Calculated properties

According to ωB97M-V//r2SCAN+rVV10, the reaction O-HfCl3* + H2O + H2O → O-HfCl2(OH)* + HCl + H2O (co-reactant's ligand exchange; following O-H* + HfCl4 → O-HfCl3* + HCl; the grafted Hf is bonded to one O and one OH of the surface) on α-cristobalite SiO2(101) with 4.9 single Si-OH groups per nm² (1.63 nm² cell) (remark: r2SCAN+rVV10 missed its lab check on barriers; a lower path may exist; the saddle may be that of another motion) has a surface reaction barrier from the adsorbed reactant, E_act of 1.51 eV, a transition-state energy relative to the separated reactants of -0.31 eV, a reverse barrier from the adsorbed products of 0.12 eV and an overall activation energy, largest rise from any state to a later one, with desorption included of 2.06 eV.

According to ωB97M-V//r2SCAN+rVV10, the etch step (*Si)SiF3 + H2O(g) → *SiH + SiF3(OH)(g) (H2O breaking the last Si-Si back bond) on Si(111) with a full layer of H, one on each top Si atom (1.15 nm² cell) (remark: r2SCAN+rVV10 missed its lab check on barriers) has a forward activation barrier starting from the adsorbed reactant of 1.66 eV, a transition-state energy relative to the separated reactants of 1.46 eV, a reverse barrier from the adsorbed products of 2.57 eV and an overall energy barrier, desorption included (largest energy rise from any state to any later state) of 1.66 eV.